Calculated properties

Bi2 Sb4 Se1 Te8 (Cm, No. 8), (001) plane strained biaxially by +3.6%, remaining dimensions unchanged by TPSSh => computed electronic band gap 0.6 eV
HfCl₄ (hafnium tetrachloride) (P2/c, No. 13), biaxially strained by +1% in the (001) plane by rev-vdW-DF2 => computed electronic band gap 3.9 eV
ordered AlP₀.₂₅As₀.₂₅Sb₀.₅ (Amm2, No. 38), at a pressure of 1 GPa by GGA-PBEsol => computed electronic band gap 0.6 eV
CrPt2Al (P4/mmm) by GGA-PBEsol => computed electronic band gap 0.0 eV